DFT results

gaseous Ni(CO)(PMe3)⁺, doublet, cation of: carbonyl(trimethylphosphine)nickel by ωB97X-D3(BJ) => Hirshfeld atomic charge of Ni 0.26 e, Hirshfeld partial charge on the carbonyl (CO) ligand 0.23 e, Hirshfeld charge on the trimethylphosphine ligand 0.52 e, Hirshfeld spin population ρ_spin(Ni) 0.98, Hirshfeld spin population on the carbonyl ligand 0.00, spin population on PMe₃ (Hirshfeld) 0.01